First-principles data

- Zr3N (R-3c): r2SCAN meta-GGA density 6.55 g/cc, E$_{hull}$ (compound itself excluded from the hull) 13 meV atom⁻¹, cohesive energy 6.49 eV per atom, total density of states (TDOS) at E$_F$ 0.78 per eV per atom
- Rb$_2$K$_4$Mg$_3$Si$_3$Te$_6$Se$_6$ (Cmm2): r2SCAN+rVV10 density 3.99 g/cc, E$_{hull}$ (compound itself excluded from the hull) 17 meV atom⁻¹, cohesive energy 3.39 eV per atom
- Pb$_2$ZrO$_6$ (P4$_2$/mnm): r2SCAN meta-GGA density 8.10 g/cc, E$_{hull}$ (compound itself excluded from the hull) 46 meV atom⁻¹, cohesive energy 4.96 eV per atom
- MgTiTeO$_6$ (P4$_2$nm): r2SCAN meta-GGA density 5.08 g/cc, E$_{hull}$ (compound itself excluded from the hull) -19 meV atom⁻¹, cohesive energy 5.17 eV per atom